WIr2Al, thin (110)-oriented layer, thickness ≈ 10 Å, Cu substituted for the outermost Al
functional: PBEsol
density of states within about 0.2 eV of the Fermi level: 0.608 states/eV per atom